First-principles data

Task: estimate the r2SCAN ΔSCF on r2SCAN+rVV10 geometries result for a surface W atom (bonded to 10 W, and to C and In of the adsorbate; level with the adsorbate-free surface's top heavy atom) beside the adsorbed product of the step InMe3 → InMe2* + Me* on bare W(110) surface (surface concentration Γ = 0.88 nm⁻²) (remark: its lab check passed, but had no case like this; the product may have lower forms).
Answer: core-level W 4f7/2 binding energy (from the Fermi level, calibrated to one measured line) 31.25 eV, core-level W 4f7/2 binding-energy shift (relative to the substrate's own line) -0.14 eV, initial-state part of the W 4f7/2 shift (relative to the substrate's own line) -0.01 eV and final-state (screening) part of the W 4f7/2 shift (relative to the substrate's own line) -0.13 eV